Computed values

## Hf3Au [No. 123]
r²SCAN results
remark: doubtful
average volume per atom: 21 Å³ per atom

## Ga3AlBAs5 [No. 160]
r²SCAN results
average volume per atom: 21 Å³ per atom

## C24H15F6O8BiS8 [No. 2]
SevenNet-l3i5+D3(BJ) (machine-learned potential) results
average volume per atom: 12 Å³ per atom

## Tl3Na6SbAs2O12 [No. 23]
HSE06 results
average volume per atom: 16 Å³ per atom

## Cd3In [No. 221], biaxially strained by +2.4% in the (001) plane
rSCAN results
average volume per atom: 23 Å³ per atom

## Y3ScO6 [R3], -0.8% uniaxial strain along [0001]
HSE06 results
average volume per atom: 14 Å³ per atom

## Ba4RhAu [No. 12]
MACE-MPA-0 (machine-learned potential) results
average volume per atom: 48 Å³ per atom

## SbNO [No. 24], -3% uniaxial strain parallel to [001]
PET-MAD-S 1.6 (machine-learned potential) results
average volume per atom: 20 Å³ per atom